First-principles data

At the DFT-r2SCAN level, WIr3 on 6H-SiC(0001) shows an energy per unit interface area of 0.84 J/m2.

According to DFT-r2SCAN, CoSi2 on BP(110) has an energy per unit interface area of 1.77 J/m2.